When a neutral arsenic-on-phosphorus antisite defect in orthorhombic Al$_{5}$AsP$_{2}$Sb$_{2}$ (space group Imm2, no. 44) (supercell size: 70 atoms, reference: pure elements) is calculated with DFT (PBEsol), the defect formation enthalpy ΔH$_{f}$ is 0.20 eV. When a neutral nitrogen vacancy (site 6 of 8) in monoclinic Al$_{3}$InN$_{4}$ (space group Pm, no. 6) (supercell size: 32 atoms, reference: pure elements) is calculated with DFT (PBEsol), the defect formation enthalpy ΔH$_{f}$ is 4.57 eV. When a neutral sulfur-on-tellurium antisite defect (site 2 of 5) in trigonal Cd$_{5}$STe$_{5}$Zn (space group P3m1, no. 156) (supercell size: 36 atoms, reference: pure elements) is calculated with WC (remark: doubtful: it includes the strain energy of another functional's geometry), the defect formation enthalpy ΔH$_{f}$ is 0.00 eV. We ran HSE06 hybrid DFT on a neutral nickel vacancy in orthorhombic Co$_{5}$Ni$_{2}$Rh (space group Pmmn, no. 59) (supercell size: 32 atoms, reference: pure elements) (remark: doubtful: it includes the strain energy of another functional's geometry) and found that its defect formation enthalpy ΔH$_{f}$ is 0.68 eV. We ran PET-OMat-S (machine-learned potential) on a neutral H vacancy in YC3O6H3 (space group R3m) (26-atom cell, from the pure elements) and found that its defect formation enthalpy ΔH$_{f}$ is 2.00 eV. We ran r2SCAN meta-GGA on a neutral gallium vacancy in monoclinic AlGaInP$_{3}$ (space group P2$_{1}$, no. 4) (supercell size: 24 atoms, reference: pure elements) and found that its defect formation enthalpy ΔH$_{f}$ is 4.78 eV. We ran r2SCAN+SOC on a neutral phosphorus vacancy (site 2 of 3) in monoclinic La$_{6}$P$_{5}$S (space group C2/m, no. 12) (supercell size: 36 atoms, reference: pure elements) (remark: doubtful: it includes the strain energy of another functional's geometry) and found that its defect formation enthalpy ΔH$_{f}$ is 3.99 eV. When a neutral hafnium-on-nickel antisite defect in tetragonal Ge$_{2}$HfNi (space group P4/nmm, no. 129) (supercell size: 32 atoms, reference: pure elements) is calculated with HSE06 hybrid DFT (remark: doubtful: it includes the strain energy of another functional's geometry), the defect formation enthalpy ΔH$_{f}$ is 1.10 eV. When a neutral native platinum interstitial in tetragonal B$_{2}$CCaPt$_{2}$ (space group I4/mmm, no. 139) (supercell size: 30 atoms, reference: pure elements) is calculated with r2SCAN+SOC (remark: doubtful: it includes the strain energy of another functional's geometry), the defect formation enthalpy ΔH$_{f}$ is 3.19 eV. We ran rev-vdW-DF2 on a neutral tellurium vacancy (site 1 of 2) in triclinic Sc$_{6}$SeSi$_{2}$Te$_{3}$ (space group P-1, no. 2) (supercell size: 36 atoms, reference: pure elements) (remark: doubtful: it includes the strain energy of another functional's geometry) and found that its defect formation enthalpy ΔH$_{f}$ is 3.60 eV. When a neutral Y vacancy in Y3PtPd2In3 (space group P31m) (27-atom cell, from the pure elements) is calculated with r2SCAN meta-GGA, the defect formation enthalpy ΔH$_{f}$ is 3.26 eV. We ran AM05 on a neutral zinc vacancy in trigonal Mg$_{7}$Zn (space group P3m1, no. 156) (72-atom supercell, Mg-rich conditions) (remark: doubtful: it includes the strain energy of another functional's geometry) and found that its defect formation enthalpy ΔH$_{f}$ is 0.94 eV. When a neutral native tin interstitial in triclinic Ge$_{2}$Se$_{10}$Sn$_{3}$ (space group P-1, no. 2) (supercell size: 30 atoms, reference: pure elements) is calculated with r2SCAN+D3(BJ), the defect formation enthalpy ΔH$_{f}$ is -0.19 eV. We ran PET-MAD-S 1.6 (machine-learned potential) on a neutral Y vacancy (12-fold site) in Y2Pt5Si2 (space group P4/mmm) (36-atom cell, from the pure elements) and found that its defect formation enthalpy ΔH$_{f}$ is 4.96 eV. We ran MS2 on a neutral indium-on-aluminum antisite defect (site 2 of 2) in monoclinic Al$_{2}$In$_{2}$N$_{5}$Sc (space group Cm, no. 8) (supercell size: 30 atoms, reference: pure elements) (remark: doubtful: it includes the strain energy of another functional's geometry) and found that its defect formation enthalpy ΔH$_{f}$ is 2.95 eV. We ran r2SCAN meta-GGA on a neutral oxygen vacancy (site 2 of 4) in monoclinic CuInO$_{8}$W$_{2}$ (space group P2, no. 3) (supercell size: 24 atoms, reference: pure elements) and found that its defect formation enthalpy ΔH$_{f}$ is 5.07 eV. We ran DFT-LDA on a neutral titanium vacancy in tetragonal B$_{2}$RuTi$_{2}$ (space group P4/mbm, no. 127) (supercell size: 30 atoms, reference: pure elements) (remark: doubtful: it includes the strain energy of another functional's geometry) and found that its defect formation enthalpy ΔH$_{f}$ is 5.88 eV. When a neutral tungsten-on-tantalum antisite defect (next to 12 Co, 3 Ta and 1 W) in trigonal Co$_{8}$NbTa$_{2}$W (space group P3m1, no. 156) (supercell size: 36 atoms, reference: pure elements) is calculated with vdW-DF-cx (remark: doubtful: it includes the strain energy of another functional's geometry), the defect formation enthalpy ΔH$_{f}$ is 0.81 eV. We ran HSE06 hybrid DFT on a neutral Sr vacancy in Sr2Au4InGa3 (space group P-4m2) (30-atom cell, from the pure elements) (remark: doubtful: it includes the strain energy of another functional's geometry) and found that its defect formation enthalpy ΔH$_{f}$ is 3.32 eV. When a neutral Pd vacancy (next to 11 Au and 1 Pd) in Pd3Au13 (space group Amm2) (32-atom cell, Pd-rich) is calculated with DFT (PBEsol), the defect formation enthalpy ΔH$_{f}$ is 1.06 eV. We ran r2SCAN+D4 on a neutral lithium-on-silicon antisite defect in monoclinic In$_{2}$Li$_{2}$S$_{6}$Si (space group Cc, no. 9) (supercell size: 44 atoms, reference: pure elements) (remark: doubtful: it includes the strain energy of another functional's geometry) and found that its defect formation enthalpy ΔH$_{f}$ is 2.91 eV. When a neutral nickel-on-gold antisite defect in trigonal Au$_{2}$CuNi$_{3}$Sn$_{6}$ (space group P-31m, no. 162) (supercell size: 36 atoms, reference: pure elements) is calculated with BEEF-vdW (remark: doubtful: it includes the strain energy of another functional's geometry), the defect formation enthalpy ΔH$_{f}$ is -0.47 eV. When a neutral antimony-on-gallium antisite defect (site 5 of 5) in triclinic Ga$_{5}$InP$_{3}$Sb$_{3}$ (space group P1, no. 1) (supercell size: 24 atoms, reference: pure elements) is calculated with MACE-MPA-0 (machine-learned potential), the defect formation enthalpy ΔH$_{f}$ is 1.26 eV. When a neutral selenium vacancy (site 2 of 2) in trigonal Cd$_{5}$MgSe$_{2}$Te$_{4}$ (space group P3m1, no. 156) (supercell size: 36 atoms, reference: pure elements) is calculated with HSE06 hybrid DFT (remark: doubtful: it includes the strain energy of another functional's geometry), the defect formation enthalpy ΔH$_{f}$ is 3.19 eV.